DFT results

Calculations on scandium-doped wurtzite GaN (16.7% of cation sites) ((0001)-oriented film at +2% biaxial strain, single Ga40Sc8N48 special quasirandom structure, monodomain) with r2SCAN meta-GGA (remark: not checked against measurements) yield a second-order elastic constant C11 of 290 GPa, a second-order elastic constant C12 of 113 GPa, a second-order elastic constant C13 of 103 GPa, a second-order elastic constant C33 of 268 GPa and a second-order elastic constant C44 of 91 GPa.
Calculations on Pca2₁ Hf0.5Zr0.5O2:N (3.12% anion-site substitution, 1.56% of O sites vacant for charge compensation) (zero stress, single Hf16Zr16O61N2 SQS, single domain, axis 1 ∥ long axis, axis 3 ∥ P (fluorite reference)) with DFT-LDA (remark: not checked against measurements) yield a second-order elastic constant C11 of 413 GPa, a second-order elastic constant C22 of 402 GPa, a second-order elastic constant C33 of 401 GPa, a second-order elastic constant C23 of 142 GPa, a second-order elastic constant C13 of 135 GPa and a second-order elastic constant C12 of 170 GPa.
With DFT-LDA, we obtain for cerium-doped ZrO2 in the polar Pca2_1 phase, Ce on 18.8% of cation sites (zero stress, single Zr26Ce6O64 SQS, single domain, axis 1 ∥ long axis, axis 3 ∥ P (fluorite reference)) (remark: not checked against measurements) a second-order elastic constant C11 of 353 GPa, a second-order elastic constant C22 of 402 GPa, a second-order elastic constant C33 of 397 GPa, a second-order elastic constant C23 of 155 GPa, a second-order elastic constant C13 of 140 GPa and a second-order elastic constant C12 of 157 GPa.
Calculations on Ba-substituted polar orthorhombic Hf0.5Zr0.5O2 with Ba on 3.12% of cation sites and 1.56% of the O sites vacant to compensate it ((001) thin film under +3% epitaxial strain, equal biaxial, one Zr16Hf15BaO63 SQS supercell, single-domain, Cartesian 1 along the longest lattice vector of the polar cell, 3 along +P with fluorite as the zero of polarization) with r2SCAN+rVV10 (remark: not checked against measurements) yield a second-order elastic constant C11 of 58 GPa, a second-order elastic constant C22 of 296 GPa, a second-order elastic constant C33 of 302 GPa, a second-order elastic constant C23 of 75 GPa, a second-order elastic constant C13 of 2 GPa and a second-order elastic constant C12 of -22 GPa.